Calculated properties

At the rev-vdW-DF2 level, a bilayer of PtSSe (S-Pt-Se from the bottom) on PtSSe (Se-Pt-S from the bottom) in AcB AcB stacking (sites lettered from the bottom, anions in capitals) (remark: not checked against measurements; sensitive to the choice of valence shells) shows an energy relative to AcB CbA stacking of -85.88 meV per unit cell and an interlayer spacing between the facing atomic planes of 2.349 Å.